Simulation summary

crystal & case & functional & remark & segregation energy from the film center, negative if favorable [eV per Sc] \\
\hline
a free-standing (110) film of 6 cation layers cut from rutile (P42/mnm) GeO2 & 2×1 cell, bare, doped with 2 Sc for Ge and 1 O vacancy per 36 Å² cell, dopants in the outermost cation layer & one-shot HSE06 on r2SCAN+rVV10 orbitals and geometries & the same calculation in r2SCAN+rVV10 missed its lab check & -1.283 \\
isolated slab with 6 metal-atom layers built from bulk P21/c ZrO$_2$ in the ($\bar{1}$11) orientation & bare, doped with 2 Sc for Zr and 1 O vacancy per 44 Å² cell, dopants in the second cation layer & r2SCAN on r2SCAN+rVV10 geometries & the same calculation in r2SCAN+rVV10 missed its lab check; includes a move of the O vacancy to the surface & -0.296 \\
freestanding (001)-oriented Hf$_{0.5}$Zr$_{0.5}$O$_2$ thin film 6 cation layers thick, cut from the ferroelectric orthorhombic Pca2_1 phase & polar axis c, Hf and Zr in alternate planes, 1×2 cell, with 2 × (OH⁻ added on the positive face and H⁺ added on the negative face), doped with 2 Sc for Hf and 1 O vacancy per 53 Å² cell, dopants in the outermost cation layer at the polarization's positive face & PBEsol on r2SCAN+rVV10 geometries & the same calculation in r2SCAN+rVV10 missed its lab check; includes a lasting rearrangement of the host; includes a rearrangement of a face with the dopants in the middle & -0.077 \\